Computed values

| Crystal | System | Functional | Remark | ΔEr (each adsorbed species calculated separately) [eV] |
|---|---|---|---|---|
| CCO* → C2* + O* on Rh(111) precovered with 3.0 CHC/nm² | 1.01 nm² cell | optB88-vdW//rev-vdW-DF2 | not checked against measurements | 1.27 |